formula & space group & case & method & result \\
\hline
NbNi5Cu2 & I4/mmm, no. 139 & - & r2SCAN meta-GGA & formation energy -0.11 eV per atom \\
VIrPd2 & Ama2, no. 40 & 193Ir Mössbauer spectrum & r2SCAN meta-GGA & Ir Mössbauer isomer shift with respect to iridium metal 0.76 mm/s \\
NaBaEuSi3O9 & P212121, no. 19 & - & r2SCAN meta-GGA & average Bader volume per Na atom 8.7 Å^3; average Bader volume per Ba atom 24.2 Å^3; average Bader volume per Eu atom 15.3 Å^3; average Bader volume per Si atom 2.8 Å^3; average Bader volume per O atom 16.3 Å^3 \\
CeSn3 & Pm-3m, no. 221 & 119Sn Mössbauer spectrum & r2SCAN meta-GGA & isomer shift (IS) at the Sn site relative to CaSnO3 or SnO2 2.42 mm/s; electric quadrupole splitting at the tin nucleus -1.49 mm/s; EFG V_zz (Sn) 17.9 ×10²¹ V/m² \\